First-principles data

When TiSnO4 [#65] is calculated with DFT-r2SCAN, the bulk modulus K is 221 GPa. We ran DFT-r2SCAN on one-dimensional long-period superstructure PdCu3 [#123] and found that its bulk modulus K is 169 GPa. We ran r2SCAN+U on FeTiSbO6 [#102] and found that its bulk modulus K is 215 GPa. When Sn15VTe16 [#229] is calculated with r2SCAN+rVV10, the bulk modulus K is 47 GPa. We ran DFT-r2SCAN on Nb3Ga2 [#127] and found that its bulk modulus K is 179 GPa. We ran DFT-r2SCAN on Sm5Ga2Te2 [#64] and found that its bulk modulus K is 61 GPa. When Fe14CoGa [#65] is calculated with DFT-r2SCAN, the bulk modulus K is 176 GPa. When Cs2KAuGe4 [#59] is calculated with DFT-r2SCAN, the bulk modulus K is 20 GPa.